{"formula": "(10-10) six-layer hexagonal BaRuO3 surface", "xc": "RPBE", "adsorption energy of H by RPBE [eV]": -0.72, "adsorption energy of CH3 by RPBE [eV]": 0.57, "adsorption energy of H less that of CH3 by RPBE [eV]": -1.28}
{"formula": "Nb3AlC2", "sg": "P63/mmc", "case": "(10-10) surface", "xc": "RPBE", "adsorption energy of H by RPBE [eV]": -0.492}
{"formula": "(100) SrAg4In8 surface", "sg": "#139", "case": "slab: large", "xc": "RPBE", "remark": "relaxed again to a volume 9% larger than its try's", "adsorption energy of H by RPBE [eV]": 0.20, "adsorption energy of CO by RPBE [eV]": -0.30, "adsorption energy of H less that of CO by RPBE [eV]": 0.50}
{"formula": "(0001) WRu7 surface", "sg": "#187", "xc": "RPBE", "adsorption energy of H by RPBE [eV]": -0.55, "adsorption energy of CO by RPBE [eV]": -1.812, "adsorption energy of H less that of CO by RPBE [eV]": 1.26}
{"formula": "(112) Ir4Ge5 surface", "sg": "#116", "xc": "RPBE", "adsorption energy of H by RPBE [eV]": -0.41, "adsorption energy of OH by RPBE [eV]": -0.10, "adsorption energy of H less that of OH by RPBE [eV]": -0.30}
{"formula": "(001) ordered Hg0.75Cd0.25S surface", "sg": "#121", "xc": "RPBE", "remark": "relaxed again to a volume 9% larger than its try's", "adsorption energy of H by RPBE [eV]": 0.70}
{"formula": "(111) Mg6Cu16Si7 surface", "sg": "#225", "xc": "RPBE", "adsorption energy of H by RPBE [eV]": -0.14}
{"formula": "Pd8Au2Al", "sg": "#12", "xc": "RPBE", "adsorption energy of H by RPBE [eV]": -0.47, "adsorption energy of S by RPBE [eV]": -1.173, "adsorption energy of H less that of S by RPBE [eV]": 0.71}
{"formula": "(20-1) WAs2 surface", "sg": "#12", "xc": "RPBE", "adsorption energy of H by RPBE [eV]": -0.08}
{"formula": "(100) γ-Nb4N3 surface", "sg": "#139", "xc": "RPBE", "adsorption energy of H by RPBE [eV]": -0.47}
{"formula": "(110) B2 TiCo surface", "xc": "RPBE", "adsorption energy of H by RPBE [eV]": -0.66, "adsorption energy of OH by RPBE [eV]": -1.55, "adsorption energy of H less that of OH by RPBE [eV]": 0.88}
{"formula": "Rh3Si4", "sg": "Pnma", "case": "(011) surface", "xc": "RPBE", "adsorption energy of H by RPBE [eV]": -0.44, "adsorption energy of CO by RPBE [eV]": -0.842, "adsorption energy of H less that of CO by RPBE [eV]": 0.40}
{"formula": "Hf4TaRu5", "sg": "#123", "xc": "RPBE", "adsorption energy of H by RPBE [eV]": -0.86, "adsorption energy of OH by RPBE [eV]": -1.579, "adsorption energy of H less that of OH by RPBE [eV]": 0.71}
{"formula": "(001) CuIn3Sb2Te2 surface", "sg": "#115", "xc": "RPBE", "remark": "relaxed again to a volume 9% larger than its try's", "adsorption energy of H by RPBE [eV]": 1.34}
{"formula": "Sr5Cd3", "sg": "I4/mcm", "case": "(001) surface", "xc": "RPBE", "adsorption energy of H by RPBE [eV]": -0.39}
{"formula": "(0001) DyZnPO surface", "sg": "#166", "xc": "RPBE", "adsorption energy of H by RPBE [eV]": 1.19}
{"formula": "(100) Nb4MoSn2Si surface", "sg": "#140", "case": "slab: large", "xc": "RPBE", "adsorption energy of H by RPBE [eV]": -0.85}
{"formula": "(101) HgSnBi2 surface", "sg": "#122", "xc": "RPBE", "remark": "relaxed again to a volume 11% larger than its try's", "adsorption energy of H by RPBE [eV]": 0.08}
{"formula": "(001) BaCu6P2 surface", "sg": "#123", "xc": "RPBE", "adsorption energy of H by RPBE [eV]": 0.384}
{"formula": "(001) Nd5Rh8Sn15 surface", "sg": "#6", "xc": "RPBE", "adsorption energy of H by RPBE [eV]": -0.03}
{"formula": "(0001) SrCu surface", "sg": "#194", "xc": "RPBE", "adsorption energy of H by RPBE [eV]": -0.41}
{"formula": "(10-12) Fe2Co3Al surface", "sg": "#164", "case": "slab: large", "xc": "RPBE", "adsorption energy of H by RPBE [eV]": -0.61}
{"formula": "Ni3GaSn2", "sg": "#191", "xc": "RPBE", "remark": "−0.58 eV on another face", "adsorption energy of H by RPBE [eV]": -0.046}
{"formula": "hexagonal Mn5Si3", "sg": "P63/mcm", "case": "(0001) surface", "xc": "RPBE", "adsorption energy of H by RPBE [eV]": -0.65}
{"formula": "Hf8C4N3", "sg": "#12", "xc": "RPBE", "adsorption energy of H by RPBE [eV]": -0.512}
{"formula": "(110) VFe4Co surface", "sg": "#123", "xc": "RPBE", "adsorption energy of H by RPBE [eV]": -0.59, "adsorption energy of S by RPBE [eV]": -2.67, "adsorption energy of H less that of S by RPBE [eV]": 2.08}
{"formula": "MgNi2Sn", "sg": "Fm-3m", "case": "(110) surface, slab: large", "xc": "RPBE", "adsorption energy of H by RPBE [eV]": -0.45, "adsorption energy of S by RPBE [eV]": -1.77, "adsorption energy of H less that of S by RPBE [eV]": 1.33}
{"formula": "(0001) Mg13Ag3 surface", "sg": "#187", "xc": "RPBE", "adsorption energy of H by RPBE [eV]": -0.12}
{"formula": "TiNbC2", "sg": "R-3m", "case": "(10-14) surface, slab: large", "xc": "RPBE", "adsorption energy of H by RPBE [eV]": 0.11, "adsorption energy of OH by RPBE [eV]": 0.06, "adsorption energy of H less that of OH by RPBE [eV]": 0.05}
{"formula": "(106) NbGa2 surface", "sg": "#141", "case": "slab: large", "xc": "RPBE", "adsorption energy of H by RPBE [eV]": -0.55, "adsorption energy of N by RPBE [eV]": -1.48, "adsorption energy of H less that of N by RPBE [eV]": 0.926}
{"formula": "(100) BiPdS surface", "sg": "#198", "xc": "RPBE", "adsorption energy of H by RPBE [eV]": 0.17}
{"formula": "(100) Y5Ir2Te2 surface", "sg": "#64", "xc": "RPBE", "adsorption energy of H by RPBE [eV]": -0.48, "adsorption energy of CH3 by RPBE [eV]": 0.67, "adsorption energy of H less that of CH3 by RPBE [eV]": -1.16}